Calculated properties

Compound, Symmetry, Case, Theory, Lowest zone-center optical phonon frequency (negative if imaginary) [cm^-1]
Ga2AlAs3, Imm2, "+4.5% biaxial strain in the (001) plane, other dimensions held", GFN1-xTB (tight binding), 67.09